Calculated properties

compound, system, functional, remark, result
clean Ge(001)-2×1, "band of the Si-H stretch of SiH3 bonded to Si (the higher in wavenumber of 2 such; one mode per cell) at the reacting site after the step Si2H6(g) → Si2H5* + H* (at neighbouring atoms of two dimers in one row (bare Ge and bare Ge)), 2.6 nm² cell", GGA-PBEsol, the product may have lower forms, band position (harmonic approximation) 2121 cm⁻¹
cleavage by aqueous H₃PO₄ of the Ge–N bond in a Ge(OH)₃-NH₂ cluster modeling the oxidized surface of germanium nitride, "with 3 extra explicit water molecules and 1 M etchant, via an associative route", B3LYP-D4/C-PCM, this method missed its lab check, free-energy increase ΔG at 25 °C between the two states identified by ωB97M-V as setting the barrier 39.3 kJ mol⁻¹
"hydroxylated monoclinic HfO₂(1̄11) surface (2.3 terminal OH/nm², 2.3 bridging OH/nm²)", "C atom (in C4H10O3P; bonded to 3 H and C) of reacted BuPO3H2 (split into C4H10O3P (on Hf) and H (on O)), adsorbed at a surface density of 0.76 × 10¹⁴ per cm²", r2SCAN on r2SCAN+rVV10 geometries, other products may be lower, "ground-state q_Bader(C) 0.05 e; Q_Bader of C (final state, incl. core-hole charge) -1.08 e; increase in the adsorbate's Bader electron population with the core hole (an overestimate of the charge transfer) 0.06"
bcc calcium metal, relaxed using the r2SCAN functional, LAK, the lattice has imaginary phonons at 295 K in one or more functionals, average carrier speed at the Fermi level 5.88 ×10⁵ m/s
amorphous HfSiO4, "one H2 molecule, at one cell's lowest site, centred 2.56 Å from the nearest atom of the undisturbed glass, closest contact H to O 2.45 Å", PBE0-D3(BJ) on r2SCAN+rVV10 geometries, not checked against measurements; a learned potential made the glass, "E_sol (vs. free gas, < 0 if bound) -0.30 eV"
"2nd TS of Mo-O scission in MoO₃ wet etching (etchant NH₃, water solvent, cluster model MoO₂(OH)-OMoO₂OH)", "3 further explicit waters, etchant at 1 mol/L, a path on which the metal first binds the new group; at this point: Mo-O breaks", ωB97M-V/SMD//B3LYP-D4, the vibrations don't confirm a saddle, central Mo atomic charge (IAO) 1.89 e; IAO-derived partial atomic charge on the O being displaced -0.73 e
methylated a-SiO₂ (SiOCH model) with 2.8 Si-CH₃ and 1.4 OH per nm², "bis(cyclopentadienyl)ruthenium adsorbed on a full inhibitor layer of bis(dimethylamino)dimethylsilane (bound by SiMe2(NMe2)2 + H* → SiC4H12N* + C2H7N; 0.7 per nm²), A = 1.45 nm², P = 10 Pa", transition-state theory on optB88-vdW//r2SCAN+rVV10, not checked against measurements; one patch of a glass that a learned potential made; the slab may have a lower form; with estimated vibrations, "log10 θeq of the intact molecule at 250 °C, neglecting reactions -5.4"
wurtzite-structure AlN containing 16.7 at.% lithium and 16.7 at.% phosphorus relative to total cations, "no applied stress, one SQS realization with cell contents Al₃₂Li₈P₈N₄₈", r2SCAN+rVV10, -, average AIM (Bader) charge of Al 2.50 e; average AIM (Bader) charge of Li 0.87 e; average AIM (Bader) charge of P 3.45 e; average AIM (Bader) charge of N -2.38 e
vapor-phase conversion of TiF₄ to Ti(CH₃N(CH₃)NH)F₃ by protonolysis with (CH₃)₂NNH₂ (byproduct HF), -, PBE0-D3(BJ)//ωB97X-D3(BJ), the same calculation in ωB97M-V missed its lab check on transition metals' reaction enthalpies, ΔHr(T = 298 K) 32.9 kJ mol⁻¹
non-crystalline HfO₂ layer over a non-crystalline In₃GaZn₂O₈ underlayer, "O atom (bonded to 1 Ga at 1.80 Å, 1 Zn at 1.95 Å and 1 In at 2.14 Å; 3.0 Å from the defect's centre; 1.7 Å into the amorphous In3GaZn2O8 from the interface) at an O vacancy with added F (charge +1; 0.6 Å into the amorphous In3GaZn2O8 from the interface) in a stack", PBEsol ΔSCF on HSE06 geometries, atoms' shifts narrowly missed their lab check; one small model of the interface; includes a wider rearrangement of the stack, "O 1s chemical shift from the average binding energy in the bulk-like region of the amorphous In₃GaZn₂O₈ in the absence of the defect 0.28 eV; O 1s initial-state shift with respect to the average binding energy in the interior of the amorphous In₃GaZn₂O₈ without the defect 0.18 eV; total minus initial-state O 1s BE shift, both measured from the mean line inside the amorphous In₃GaZn₂O₈ with the defect absent 0.10 eV"
Al(EtCp)(CH3)2 adsorbed on Al/Ir-terminated IrAl(110), -, r2SCAN+rVV10//rev-vdW-DF2, the same calculation in rev-vdW-DF2 missed its lab check on binding energies, "harmonic ΔG_ads at 200 °C, 10 Pa -2.04 eV; harmonic ΔG_ads at 300 °C, 10 Pa -1.68 eV; harmonic ΔG_ads at 400 °C, 10 Pa -1.33 eV"
"aqueous conversion of [In(C7H5O3)(OH)(H2O)4]⁺ (octahedral, singlet, ligand bound by 1 carboxyl O, protonated at phenolic O) to [In(C7H5O3)(OH)(H2O)3]⁺ (octahedral, singlet, ligand bound by 2 carboxyl O, protonated at phenolic O)", "balanced by liquid water; ligand, in any protonation state: salicylate", PBE0-D3(BJ)/SMD//B3LYP-D4 with no outer waters, not checked against measurements, "standard Gibbs energy change (ΔG°, 25 °C) 2.9 kJ mol⁻¹"